Computed values

wurtzite AlN (space group P63mc), Mg on Al's site next to Y on Al's site, charge 0, spin 1/2, about Cs symmetry, nucleus: Al with 4 N at 1.85 to 1.88 Å, 1.87 Å from the atom with the most spin, mean of 2 alike by PBEsol on HSE06 geometries (remark: the isotropic part lacks core polarization) -> isotropic ²⁷Al hyperfine coupling a -17.2 MHz, axial ²⁷Al hyperfine coupling b (A∥ = a + 2b) 0.44 MHz